DFT-HSE06 run on w-AlN, S dopant on a N site (S(N)), charge 0, spin 1/2, about Cs symmetry, nucleus: Al with 4 N at 1.88 to 1.91 Å, 3.26 Å from the atom with the most spin finished: quadrupole coupling eQVzz/h of ²⁷Al = -2.53 MHz, field-gradient asymmetry η = 0.43, net spin on the atom (in its Voronoi cell) = 0.012 electrons, net s spin on the atom (in its PAW sphere) = 0.005 electrons, net p spin on the atom (in its PAW sphere) = 0.003 electrons